We ran HSE06, with the vacuum from r2SCAN+rVV10 on the (0001) Bi2 Br3 Cl3 surface [P3] and found that its ionisation energy by HSE06 is 7.67 eV and its electron affinity by HSE06 at the most stable face is 3.45 eV. When Cu1 O1 Se1 Y1 [R-3m] is calculated with r2SCAN+rVV10, the density is 6.22 g/cm³, the energy above competing phases is 46 meV/atom and the cohesive energy is 5.67 eV/atom.